1. Ga₂BaGeSiO₈ (C2/c, #15), spin polarization neglected: r²SCAN density 4.22 g/cm³, cohesive energy 5.49 eV/atom
2. Mo₂ZnO₄ (Fd3̄m, #227), (1 1 0) slab: r²SCAN+U surface energy 1.51 J/m²
3. CdO (P6₃/mmc, #194): r²SCAN+rVV10 calculated least direct gap 0.40 eV [observed: CdO (Fm-3m): smallest direct gap = 2.28 eV]
4. In₁₀Fe₄MnCu₅O₂₅ (Amm2, #38): r²SCAN+U calculated band gap 1.11 eV
5. Mn₃LiO₄ (Cmmm, #65): r²SCAN+U density 4.82 g/cm³, energy above competing phases 37 meV/atom, states at Fermi level 0.31 per eV per atom
6. Sn₅Si (R3̄m, #166): r²SCAN net moment 0.00 μB per atom
7. MoS (C2/m): r²SCAN+rVV10 energy of formation -0.68 eV per atom
8. Al3C2N (P63mc): r²SCAN calculated least direct gap 0.43 eV